| crystal | symmetry | system | method | calculated band gap [eV] |
|---|---|---|---|---|
| LaYO3 | P2/c | - | HISS | 6.11 |
| K2SiAsP | Ima2, #46 | - | HSE12s | 1.76 |
| W2Mo2CrC5 | Pm, #6 | Amm2 ordering, 0% unlike pairs | mBEEF | 0.00 |
| Pb5SSe4 | C2/m, #12 | ε_biax = -1% in the (001) plane | DFT-PBEsol | 0.00 |